DFT results

DFT (PBEsol) run on PbMgFeH6 in F-43m, no. 216 finished: calculated band gap = 0.54 eV
WC run on GaBN2 in P3m1, no. 156 finished: volume = 8.8 Å³ per atom
DFT (r2SCAN) run on Ba3GaPO7 in P63mc, no. 186 (remark: doubtful: it includes the strain energy of another functional's geometry) finished: energy of formation = -2.84 eV per atom
DFT (PBE) run on ordered Ta1.5Nb1.5RuC2 in P-3m1, no. 164, ε = +2% along [1-100], all other strain components zero finished: mean distance to the nearest neighbour = 2.286 Å, shortest distance from Ru to its first shell of neighbours = 2.759 Å, longest distance from Ru to its first shell of neighbours = 3.174 Å
PBE+U run on YCr2SbO6 in C2/c finished: energy of formation = -2.39 eV per atom
GLLB-SC run on ordered Sn1.5Ge1.5N4 in C2, no. 5, ε_[100] = +1%, uniaxial finished: calculated band gap = 1.68 eV
PBE+D3(BJ) run on CuAsBr4 in C2/m, no. 12, at p = 1.5 GPa (remark: without LO-TO splitting) finished: top optical phonon = 227 cm⁻¹
HSE06@PBE run on LiH2OI in Cmcm finished: calculated band gap = 4.80 eV